Task: estimate the transition-state theory on r2SCAN+rVV10 result for the reaction Si-H* + AsH3 → Si-AsH2* + H2 on Si(100) (2×1) reconstructed surface with every dimer atom capped by one H (1.18 nm² slab cell, gas phase at 10 Pa) (remark: this method missed its lab check on sticking probabilities; with estimated vibrations).
Answer: log10 of the site-normalized net reaction rate in s⁻¹ at 150 °C, with competing channels neglected -20.1, log10 of the site-normalized net reaction rate in s⁻¹ at 250 °C, with competing channels neglected -16.0, log10 of the site-normalized net reaction rate in s⁻¹ at 350 °C, with competing channels neglected -13.1 and log10 of the site-normalized net reaction rate in s⁻¹ at 450 °C, with competing channels neglected -11.0

Q: What does rev-vdW-DF2 give for substitutional Pt at a lattice site 0.8 Å below the stepped Ru(10-15) surface?
A: The height of the platinum atom over the uppermost atoms of the pristine surface is -0.63 angstrom, the deviation of the platinum atom from the regular lattice position is 0.14 angstrom, the shortest d(Pt–Ru) is 2.66 angstrom, the net Bader charge of Pt is -0.49 e and the Δr_max (host atoms) is 0.04 angstrom.